Computed values

r2SCAN+D3(BJ) predicts that P substituting for Te in WSTe (P-6m2) (1 in 8) has a lattice constant a of 3.286 Å, a lattice constant c of 13.39 Å, a mean distance from the doped site to its 3 nearest neighbours of 2.424 Å and a change in volume per atom of -2.363 %.